DFT results

r²SCAN run on CaGd₄O₇ (space group P-1), Agᵢ defect finished: single-atom silver binding energy in the host = -4.62 eV, V(host + one Ag atom) − V(host) = 16.6 Å³, total magnetic moment of the cell with one extra Ag atom relative to the pristine cell = -1 Bohr magnetons